compound	space group	case	method	remark	result
BaCa	P4/nmm	(110) surface, 9.9 Å film	HISS	doubtful: it includes the strain energy of another functional's geometry	surface energy per unit area 0.38 J/m2
NiAl5	P-3m1, trigonal	-	MACE-MPA-0 (machine-learned potential)	-	frequency of the lowest Γ-point optical mode (negative values denote imaginary frequencies) 70.21 cm^-1